First-principles data

We ran r2SCAN+rVV10 on Lu substituting for Mg in MgAl2O4 spinel (space group Fd-3m) (1 in 8) and found that its energy of substitution is 2.80 eV. When shandite-type Pd₃Tl₂S₂ is calculated with r²SCAN, the unit-cell parameter a is 5.882 Å and the lattice constant c is 14.18 Å. When the Sc₂Zr₃N₄(10-10) surface (space group P-3m1) (11.1 Å film) is calculated with r2SCAN+D3(BJ)-ATM, the surface formation energy is 2.85 J m⁻². We ran r²SCAN on K₂CaSn₂S₄ (space group C2/m) and found that its cell volume per atom is 30.9 Å³ per atom. When SrZnOTe (space group P6₃mc) is calculated with PBEsol, the bulk modulus is 52 GPa. When Se substituting for Cd in CdIn2O4 (space group I41/amd) (1 in 4) is calculated with r²SCAN, the unit-cell parameter a is 6.559 Å, the lattice constant c is 9.190 Å, the average distance from the dopant site to its 4 nearest neighbors is 2.320 Å and the atomic volume change ΔΩ/Ω0 is 1.480 %. We ran SOGGA on a slab cut parallel to the (100) plane of TiMn₂Ga₃ (about 8 Å thick ({110} on the underlying tetragonal axes), with Sn for the outermost Ga) and found that its electronic density of states near the Fermi level (within about 0.2 eV) is 0.569 states/eV per atom, its degree of spin polarisation around EF is 4.85 % and its maximum site-projected spin moment is 2.791 μ_B. We ran r²SCAN on Ta_{Hf} in Hf₃AuCu₂Zn₃ (space group P31m) (1 in 9) and found that its electronic density of states near the Fermi level (within about 0.4 eV) is 0.519 states/eV per atom. We ran HISS on the Ti₅ZnGa₂(100) surface (space group I4/mmm) (4.0 Å film) and found that its electron work function is 4.05 eV. When Al₄ZrTi₂O₁₂ (space group R-3) is calculated with rigid-ion Morse (force field), the θD^el is 823.5 K. When a (100)-oriented surface of YbNi₂B₂C (ytterbium nickel borocarbide) (space group I4/mmm) (3.5 Å film) is calculated with HSE06 (remark: doubtful: it includes the strain energy of another functional's geometry), the surface formation energy is 1.93 J m⁻². When Al_{Pb} in TiPdPb (space group F-43m) (1 in 8) is calculated with LDA (remark: doubtful), the calculated max. energy gap near EF is 0.422 eV. We ran PBEsol on SrInGeH (space group P3m1) and found that its G_VRH is 33.40 GPa, its polycrystalline Young's modulus (Hill) is 80.64 GPa, its elastic constant C11 is 118.5 GPa, its elastic constant C12 is 35.35 GPa, its elastic constant C13 is 21.88 GPa and its elastic constant C33 is 53.45 GPa. When Sc_{Hf} (3-fold site) in Cr₂Hf₂C₃ (space group R3m) (25% Sc) is calculated with PBEsol+DMFT, the largest long-lived d-shell local moment in the paramagnetic state is 0.749 μ_B and the largest instantaneous d-shell moment m_inst is 2.035 μ_B. When Hf₂CSi (space group P6₃/mmc) is calculated with PET-OMat-S (machine-learned potential) (remark: without LO-TO splitting), the ω_max(Γ) is 591 1/cm. When Mg2PdIn (space group P4/mmm) is calculated with MS2 (remark: doubtful: the cell and its end members may not have kept one structure), the alloy formation enthalpy from the Pm-3m parent compounds Pd₃In and Mg₃In is -165.3 meV per atom.